Calculated properties

## aqueous conversion of [TiF5(H2O)]²⁻ (octahedral, doublet) to [TiF5]²⁻ (trigonal bipyramidal, doublet), H₂O(l) used to balance the equation
ωB97M-V/SMD//B3LYP-D4 with no outer waters results
remark: not checked against measurements
standard Gibbs free energy change at 25 °C: 7.8 kJ mol⁻¹

## CH3NH2_ads → CH2NH2_ads + H_ads on silicon-terminated tetragonal WSi2(112)
r²SCAN+rVV10//rev-vdW-DF2 results
remark: the same calculation in rev-vdW-DF2 missed its lab check
energy barrier for the surface reaction from the adsorbed initial state: 1.84 eV
apparent activation energy relative to the gas-phase reactant: 0.39 eV

## gas-phase dissociative electron attachment e⁻ + In(allyl)Me2 → InMe2⁻ + allyl
PBE0-D3(BJ)//ωB97X-D3(BJ) results
remark: not checked against measurements
thermodynamic energy threshold E_thr at 0 K: 0.80 eV

## elementary step Al(CH3)2ClF* + * → Al(CH3)ClF* + CH3* on Al-terminated RuAl(100)
harmonic transition-state theory on r²SCAN+rVV10//rev-vdW-DF2 results
remark: the same calculation in rev-vdW-DF2 missed its lab check on barriers
log10 k_fwd (s⁻¹) at 200 °C: 6.2
log10 k_fwd (s⁻¹) at 300 °C: 7.1
log10 k_fwd (s⁻¹) at 400 °C: 7.8
log10 of the reverse rate constant in s⁻¹ at 300 °C, per site at unit coverages: 7.2